formula; case; functional; remark; principal ¹³⁹La hyperfine value (smallest in size) [MHz]; principal ¹³⁹La hyperfine value (middle in size) [MHz]; principal ¹³⁹La hyperfine value (largest in size) [MHz]
hexagonal lanthana; Zr-N pair (Zr(La)–N(O)), charge +1, spin 1/2, on the O site with 6 La at a mean 2.73 Å, about C1 symmetry, nucleus: La with 7 O at 2.35 to 2.79 Å, 4.85 Å from the atom with the most spin; HSE06; "this charge is never the stable one; the isotropic part lacks core polarization"; 7.97; 8.16; 12.3